Computed values

With r²SCAN on HSE06 geometries, we obtain for Te_P–V_Ga in zinc-blende GaP [F-43m, No. 216] (charge -1, spin 1/2, about Cs symmetry, nucleus: P with 3 Ga at 2.31 to 2.33 Å, 3.73 Å from the atom with the most spin, mean of 2 alike) a Voronoi spin population of the atom of 0.040 electrons.
Calculations on Au on Si's site next to In on Si's site in diamond cubic Si [Fd-3m] (charge -1, spin 1/2, about Cs symmetry, nucleus: Si with 3 Si at 2.33 to 2.36 Å and 1 In at 2.54 Å, 4.57 Å from the atom with the most spin, mean of 2 alike) with DFT-HSE06 yield a Voronoi spin population of the atom of 0.027 electrons, a s-orbital spin population in the atom's PAW sphere of 0.002 electrons and a site-projected net spin of p character (PAW sphere) of 0.011 electrons.
With DFT-HSE06, we obtain for Cd_Ga–Zn_Ga in hexagonal GaN (charge -1, spin 1/2, about C1 symmetry, nucleus: Cd with 4 N at 2.15 to 2.22 Å, part of the defect, 2.22 Å from the atom with the most spin) a Voronoi spin population of the atom of 0.041 electrons, a s-orbital spin population in the atom's PAW sphere of -0.011 electrons, a site-projected net spin of p character (PAW sphere) of 0.024 electrons, a d-projected spin magnetization within the atom's PAW sphere of 0.034 electrons and a f-orbital spin population in the atom's PAW sphere of 0.003 electrons.
With DD-PBE0 on HSE06 geometries, we obtain for B on Si's site next to Si on N's site in beta-Si3N4 [P63/m] (charge +1, spin 1/2, on the N site with 3 Si at a mean 1.73 Å, about C1 symmetry, nucleus: Si with 4 N at 1.71 to 1.86 Å, 2.83 Å from the atom with the most spin) a Voronoi spin population of the atom of 0.008 electrons.
Calculations on Ca on Hf's site next to W on Hf's site in monoclinic HfO2 [P21/c] (charge +1, spin 1/2, about C1 symmetry, nucleus: Hf with 7 O at 2.04 to 2.23 Å, 2.22 Å from the atom with the most spin) with DFT-HSE06 (remark: this charge is never the stable one) yield a Voronoi spin population of the atom of -0.011 electrons, a site-projected net spin of p character (PAW sphere) of -0.001 electrons and a d-projected spin magnetization within the atom's PAW sphere of -0.011 electrons.
With r²SCAN on HSE06 geometries, we obtain for Mg_Si–Mg_Si in 4H-SiC (4H polytype, charge 0, spin 2, on the hexagonal site of Si and the quasi-cubic site of Si, about C1 symmetry, nucleus: Si with 4 C at 1.82 to 1.89 Å, 1.82 Å from the atom with the most spin) (remark: a state with opposed spins is lower; the ground state is unsure) a Voronoi spin population of the atom of 0.010 electrons.
Calculations on N on O's site next to Zn on Sn's site in rutile SnO2 [P42/mnm] (charge -2, spin 1/2, about C2v symmetry, nucleus: Zn with 1 N at 2.06 Å and 5 O at 2.06 to 2.14 Å, part of the defect, 2.06 Å from the atom with the most spin) with r²SCAN on HSE06 geometries yield a Voronoi spin population of the atom of 0.002 electrons.
With DD-PBE0 on HSE06 geometries, we obtain for N on P's site next to P on In's site in zinc-blende InP [F-43m] (charge +1, spin 1/2, about C3v symmetry, nucleus: P with 3 P at 2.26 Å, part of the defect, 3.23 Å from the atom with the most spin) (remark: this charge is never the stable one) a Voronoi spin population of the atom of 0.059 electrons.
With DD-PBE0 on HSE06 geometries, we obtain for the Ge_La defect in A-La2O3 (charge 0, spin 1/2, about C3v symmetry, nucleus: La with 7 O at 2.36 to 2.76 Å, 3.91 Å from the atom with the most spin, mean of 6 alike) (remark: this charge is never the stable one) a Voronoi spin population of the atom of 0.005 electrons.
With DFT-HSE06, we obtain for H_i–H_i in zircon-type ZrSiO4 (charge -1, spin 1/2, about C1 symmetry, nucleus: Zr with 8 O at 2.19 to 2.33 Å and 1 H at 2.31 Å, with the most spin) (remark: this charge is never the stable one) a Voronoi spin population of the atom of 0.584 electrons, a s-orbital spin population in the atom's PAW sphere of 0.055 electrons, a site-projected net spin of p character (PAW sphere) of -0.002 electrons, a d-projected spin magnetization within the atom's PAW sphere of 0.483 electrons and a f-orbital spin population in the atom's PAW sphere of 0.001 electrons.
With DFT-HSE06, we obtain for Ge_Al–Zr_Al in w-AlN (charge +1, spin 1/2, about Cs symmetry, nucleus: Al with 4 N at 1.85 to 1.90 Å, 3.2 Å from the atom with the most spin, mean of 2 alike) (remark: this charge is never the stable one) a Voronoi spin population of the atom of 0.005 electrons, a s-orbital spin population in the atom's PAW sphere of 0.001 electrons and a site-projected net spin of p character (PAW sphere) of 0.002 electrons.
Calculations on Pt on Ga's site in zinc-blende GaAs [F-43m] (charge 0, spin 3/2, about Td symmetry, nucleus: Ga with 4 As at 2.45 to 2.46 Å, 3.99 Å from the atom with the most spin, mean of 12 alike) with r²SCAN on HSE06 geometries (remark: the ground state is unsure) yield a Voronoi spin population of the atom of 0.026 electrons.
With DFT-HSE06, we obtain for the Re_Ti defect in rutile (TiO2) (charge 0, spin 3/2, about D2h symmetry, nucleus: Ti with 6 O at 1.92 to 2.00 Å, 2.99 Å from the atom with the most spin, mean of 2 alike) a Voronoi spin population of the atom of 0.022 electrons, a s-orbital spin population in the atom's PAW sphere of 0.002 electrons, a site-projected net spin of p character (PAW sphere) of 0.001 electrons and a d-projected spin magnetization within the atom's PAW sphere of 0.020 electrons.
With PBEsol on HSE06 geometries, we obtain for the Cr_Al defect in alpha-Al2O3 (charge +1, spin 1, about C1 symmetry, nucleus: Cr with 6 O at 1.84 to 1.96 Å, part of the defect and with the most spin) a Voronoi spin population of the atom of 1.876 electrons.
Calculations on Ge on C's site next to O on C's site in C [Fd-3m] (charge -1, spin 1/2, about C1 symmetry, nucleus: C with 4 C at 1.52 to 1.55 Å, 2.29 Å from the atom with the most spin) with r²SCAN on HSE06 geometries yield a Voronoi spin population of the atom of 0.046 electrons.
Calculations on Cr on Ge's site in diamond-cubic Ge [Fd-3m] (at the measured lattice, charge 0, spin 1, about Td symmetry, nucleus: Ge with 4 Ge at 2.45 Å, 6.21 Å from the atom with the most spin, mean of 12 alike) with DFT-HSE06 (remark: may be spin-contaminated) yield a Voronoi spin population of the atom of -0.019 electrons, a s-orbital spin population in the atom's PAW sphere of -0.002 electrons and a site-projected net spin of p character (PAW sphere) of -0.011 electrons.
With r²SCAN on HSE06 geometries, we obtain for W on Ga's site in β-Ga2O3 [C2/m] (charge +1, spin 1, on the Ga site with 6 O at a mean 2.00 Å, about C1 symmetry, nucleus: W with 6 O at 1.95 to 2.11 Å, part of the defect and with the most spin) a Voronoi spin population of the atom of 1.493 electrons.
With r²SCAN on HSE06 geometries, we obtain for N on O's site next to W on Hf's site in HfZrO4 [Pc] (polar orthorhombic phase, Hf and Zr in alternate (001) planes, charge 0, spin 1/2, on the O site with 2 Hf and 1 Zr at a mean 2.11 Å, about C1 symmetry, nucleus: O with 1 W at 2.01 Å, 1 Hf at 2.05 Å and 1 Zr at 2.19 Å, 2.01 Å from the atom with the most spin) a Voronoi spin population of the atom of 0.044 electrons.
With PBEsol on HSE06 geometries, we obtain for Cl_O–F_i in monoclinic ZrO2 (charge -1, spin 1/2, on the O site with 3 Zr at a mean 2.09 Å, about C1 symmetry, nucleus: Zr with 7 O at 2.05 to 2.28 Å, 5.63 Å from the atom with the most spin) a Voronoi spin population of the atom of 0.005 electrons.
With r²SCAN on HSE06 geometries, we obtain for Hf on Y's site next to interstitial H in cubic Y2O3 [Ia-3] (charge -1, spin 1/2, on the Y site with 6 O at a mean 2.28 Å, about C1 symmetry, nucleus: Y with 6 O at 2.23 to 2.45 Å, with the most spin) a Voronoi spin population of the atom of 0.164 electrons.
With DD-PBE0 on HSE06 geometries, we obtain for the Mn_Si defect in zinc-blende Si0.5Ge0.5 (an ordered alloy, charge 0, spin 3/2, about C3v symmetry, nucleus: Si with 4 Ge at 2.40 Å, 7.84 Å from the atom with the most spin, mean of 6 alike) (remark: may be spin-contaminated; sensitive to the k-mesh) a Voronoi spin population of the atom of -0.011 electrons.
With DFT-HSE06, we obtain for vanadium (V, which isn't a vacancy) on Ti's site in tetragonal SrTiO3 [I4/mcm] (charge -1, spin 1, about C1 symmetry, nucleus: Ti with 6 O at 1.84 to 2.04 Å, 3.85 Å from the atom with the most spin) (remark: some of the distortion may be the host's own) a Voronoi spin population of the atom of 0.025 electrons and a d-projected spin magnetization within the atom's PAW sphere of 0.025 electrons.
With r²SCAN on HSE06 geometries, we obtain for Hf_Si–Hf_Si in quartz (SiO2) [P3221, No. 154] (charge +1, spin 1/2, about C1 symmetry, nucleus: Si with 4 O at 1.60 to 1.61 Å, 3.29 Å from the atom with the most spin) a Voronoi spin population of the atom of 0.000 electrons.